Task: estimate the HSE06 on r2SCAN+rVV10 geometries result for Hf-doped CaTiO₃ perovskite (3 Hf replacing Ti per 8 f.u.) (single quasirandom configuration, fully relaxed at zero pressure) (remark: not checked against measurements).
Answer: formation energy relative to 0.625 perovskite CaTiO₃ + 0.375 perovskite CaHfO₃ 67.0 meV per formula unit